gas-phase dissociation Ti(tBu)(OMe)3 → Ti(OMe)3 + tBu | B2GP-PLYP-D3(BJ)//ωB97X-D3(BJ) (remark: not checked against measurements) | bond dissociation energy at 0 K 2.21 eV